DFT results

* ZrNb3N4 in Pm-3m: r2SCAN formation enthalpy -1.31 eV/atom
* Ga$_{5}$IrSi$_{3}$O$_{15}$ in P-1: HSE06 magnetic moment 0.00 μB per atom